First-principles data

We ran r²SCAN on Ca4Sb6O19 [I23] and found that its density is 5.02 g/cm³, its energy above competing phases is 73 meV/atom and its cohesive energy is 4.78 eV/atom.

When CaMn(PO4)2 [C2/m] is calculated with r²SCAN+U, the shear modulus is 63 GPa and the Young's modulus is 153 GPa.

We ran r²SCAN on a (2-1-11)-oriented surface of Cu8Ti6O3 [P-3] and found that its work function is 3.9 eV.

We ran r²SCAN on a (111)-oriented surface of Ga3Ta2Zr3C [P4/mmm] and found that its surface energy is 1.6 J/m2.

We ran r²SCAN on Be4PaN4 [I4/m] and found that its volume is 9 Å³/atom.

We ran r²SCAN on CsHfAsSe [P21/m] and found that its bulk modulus is 46 GPa.

When Ca3Mg3In3Si3SbAs2 [P31m] is calculated with r²SCANh, the computed least direct gap is 1.20 eV, the density is 4.02 g/cm³ and the energy above competing phases is 87 meV/atom.

We ran r²SCAN+rVV10 on K2Zn(N3)N [P2/m] and found that its volume is 20 Å³/atom.

When Ni9Mg2La [R-3m] is calculated with r²SCAN, the volume is 13 Å³/atom.

When HfO2 [P42/nmc] (ion: O, by: vacancy, directions: 3) is calculated with HSE06 (on a learned potential's structures, which DFT didn't relax again where its forces were small, with any size correction from that potential's own relaxations, and in HSE06's lattice) (remark: here with no correction for the supercell's size), the migration barrier for O by vacancies in all three directions, by HSE06 is 0.69 eV.

We ran r²SCAN on a (11-1)-oriented surface of Pd5B [P2_1/c] (remark: on (11−1), C next to Pd, O to B) and found that its barrier to splitting adsorbed CO2 in r2SCAN is 0.09 eV.

When Sn3Cu4As [P3m1] is calculated with r²SCAN+rVV10, the volume is 18 Å³/atom.

We ran r²SCAN on Ba23PbSb8(BO3)8 [P3m1] and found that its net moment is 0.0 μB/atom.

When a (113)-oriented surface of TiGeSi [Fdd2] is calculated with r²SCAN (remark: on the second side of (113), with the saddle 0.03 eV below the gas), the barrier to splitting gaseous H2 in r2SCAN is 0 eV.

We ran HSE06 on Pm2SeO6 [P2_1/c] (remark: 4f levels left out) and found that its computed band gap is 4.8 eV.

When AgLa2CsTe4 [P2_1/c] is calculated with r²SCAN+rVV10, the energy of formation is -1.5 eV/atom.

When the (230) surface of Li3CuHgZnSnSiS8 [P1] is calculated with r²SCAN (remark: perhaps lowered by a distortion), the surface energy is 0.3 J/m2.

When Zn2Mg4As3N9 [Cmc2_1] is calculated with HSE06, the net moment is 0.0 μB/atom.

When Cd2FeB2F14 [P-1] is calculated with HSEsol, the computed band gap is 2.1 eV.

When Mo3Fe3SiP2 [P-62m] is calculated with r²SCAN, the computed band gap is 0.0 eV.

When MgAl2TeSeS2 [R3m] is calculated with r²SCAN+rVV10, the shear modulus is 20 GPa and the Young's modulus is 51 GPa.

When Al2Zn4AgLiO8 [Pc] is calculated with r²SCAN, the energy of formation is -2.1 eV/atom.

When Cu5O6 [C2/m] is calculated with r²SCAN+U+rVV10, the volume is 11 Å³/atom.

We ran r²SCAN on wurtzite GaSb and found that its electronic permittivity by r2SCAN is 13.97. Experimentally, GaSb (F-43m) has an electronic permittivity of 14.5 (single crystal, low-frequency limit of interband (electronic) response).